[harmonic transition-state theory on optB88-vdW//rev-vdW-DF2] COOH* → COH* + O* on Ru(10-11) (remark: the same calculation in rev-vdW-DF2 missed its lab check on barriers): log10(k_f/s⁻¹) at 200 °C = 6.3, log10(k_f/s⁻¹) at 300 °C = 7.5, log10(k_f/s⁻¹) at 400 °C = 8.3, lg(k_rev/s⁻¹) at 300 °C, site-normalised, unit coverages = -1.7